DFT results

| compound | symmetry | case | method | remark | formation enthalpy [eV/atom] | expt. |
|---|---|---|---|---|---|---|
| FeB-type zirconium monosilicide | - | - | PW91 | doubtful: it includes the strain energy of another functional's geometry | -0.9 | formation enthalpy = -0.802 eV/atom (FeB type, 298 K) |
| monoclinic VMoCoNi3 | C2, no. 5 | - | DFT-PBE | - | -0.1 | - |
| monoclinic Ni3Sn2Bi2 | C2/m, no. 12 | - | DFT-PBEsol | - | -0.1 | - |
| triclinic Sb3As5O12 | P1, no. 1 | - | PBE+D3 | doubtful: it includes the strain energy of another functional's geometry | -1.3 | - |
| orthorhombic SiO2 (silica) | Pna21, no. 33 | - | SCAN | doubtful: it includes the strain energy of another functional's geometry | -3.1 | SiO2 (α-quartz, P3121): formation enthalpy = -217.5 kcal/mol (rotating-bomb calorimetry) |
| In2Al3As3P2 | Imm2 | - | DFT-PBEsol | - | -0.4 | - |
| Ga2Al2SbAs3 | R3m | - | PET-MAD-S 1.6 (machine-learned potential) | - | -0.4 | - |
| TiNb3Li4 | Im-3m | - | DFT-PBEsol | - | 0.6 | - |
| monoclinic Ca2PbSnO6 | C2/m, no. 12 | - | PBE+D3(BJ) | - | -2.0 | - |
| orthorhombic CsRbSnClI5 | Imm2, no. 44 | - | DFT-PBE | - | -1.1 | - |
| InGaSeTe | P3m1 | - | PET-MAD-S 1.6+D3(BJ) (machine-learned potential) | - | -0.5 | - |
| HfTiSi2 | P21/m | - | optB86b-vdW | doubtful: it includes the strain energy of another functional's geometry | -0.8 | - |
| Sc3Pb | I4/mmm | - | DFT-PBEsol | - | -0.3 | - |
| trigonal MgZnSe2 | P3m1, no. 156 | - | DFT (r2SCAN) | - | -1.1 | - |
| Y2In2AlGa3O12 | R3 | - | SevenNet-l3i5+D3(BJ) (machine-learned potential) | - | -2.3 | - |
| CsRbGe2Cl6 | Pm | - | DFT-PBEsol | - | -1.4 | - |
| Fe2P2S3Se3 | Cm | sheet, 1 layer | rVV10 | - | -0.1 | - |
| trigonal Sn4Ge9Si3 | P3m1, no. 156 | - | DFT (r2SCAN) | - | 0.1 | - |
| monoclinic Au2Cu5 | C2/m, no. 12 | - | DFT-PBE | doubtful: it includes the strain energy of another functional's geometry | 0.0 | - |
| TaNb2C3 | I4/mmm | - | DFT-PBE | doubtful: it includes the strain energy of another functional's geometry | -0.6 | - |
| orthorhombic Be6P2BiAs | Fmm2, no. 42 | - | SevenNet-0 (machine-learned potential) | - | -0.1 | - |
| tetragonal RhPtAl2 | P4/mmm, no. 123 | - | DFT-PBE | - | -1.0 | - |
| Sn4Mg3CdO8 | - | 2D sheet | DFT (r2SCAN) | doubtful: it includes the strain energy of another functional's geometry | -1.6 | - |
| InGa2Al3As2P4 | P1 | - | DFT (r2SCAN) | doubtful: it includes the strain energy of another functional's geometry | -0.6 | - |